DFT results

With rev-vdW-DF2, we obtain for the (110) surface of CoRuGeSi (P4mm) (8.8 Å film) an average DOS within approximately ±0.2 eV of the Fermi level of 0.889 states/eV per atom.
With r2SCAN meta-GGA, we obtain for a (0001) film of Ru (about 13 Å thick) an average DOS within approximately ±0.2 eV of the Fermi level of 0.949 states/eV per atom.
With PW91, we obtain for LaRu2P2 (I4/mmm) an average DOS within approximately ±0.2 eV of the Fermi level of 0.545 states/eV per atom.
With DFT (PBEsol), we obtain for the (010) surface of AuAg (Pmmn) (10.1 Å film) an average DOS within approximately ±0.2 eV of the Fermi level of 0.275 states/eV per atom.
With DFT-LDA, we obtain for a (001)-oriented Ag surface (d<sub>slab</sub> = 10.1 Å) an average DOS within approximately ±0.2 eV of the Fermi level of 0.259 states/eV per atom.
With WC, we obtain for a (11-20)-oriented hexagonal ZnMnO<sub>2</sub> surface (No. 187) (d<sub>slab</sub> = 5.3 Å) (remark: not the ground state) an average DOS within approximately ±0.2 eV of the Fermi level of 0.173 states/eV per atom, a spin polarisation of the electronic states near the Fermi level of 68.40 % and a maximum local spin moment of 4.565 μ_B.
Calculations on the (110) surface of rock-salt LuSe (Fm-3m) (4.0 Å film) with PBE+D4 yield an average DOS within approximately ±0.2 eV of the Fermi level of 1.023 states/eV per atom.
Calculations on an isolated sheet of tetragonal SnCuO<sub>2</sub> (No. 99) (number of layers: 4) with PBE+D3(BJ) (remark: doubtful) yield an average DOS within approximately ±0.2 eV of the Fermi level of 0.407 states/eV per atom.
With DFT (PBEsol), we obtain for a (100)-oriented orthorhombic CoW<sub>2</sub>B<sub>2</sub> surface (No. 71) (d<sub>slab</sub> = 7.9 Å) an average DOS within approximately ±0.2 eV of the Fermi level of 0.631 states/eV per atom.
With PBE+D3(BJ), we obtain for an isolated sheet of monoclinic W<sub>3</sub>NbS<sub>5</sub>Se<sub>3</sub> (No. 8) (layer number N = 1) an average DOS within approximately ±0.2 eV of the Fermi level of 0.452 states/eV per atom.
Calculations on a (110)-oriented film of In<sub>2</sub>Au (t ≈ 9 Å, outermost Au atoms replaced with Pt) with DFT (PBEsol) yield an average DOS within approximately ±0.2 eV of the Fermi level of 0.460 states/eV per atom.
Calculations on tetragonal Mn<sub>2</sub>B (No. 140) with revPBE (remark: doubtful) yield an average DOS within approximately ±0.2 eV of the Fermi level of 0.838 states/eV per atom.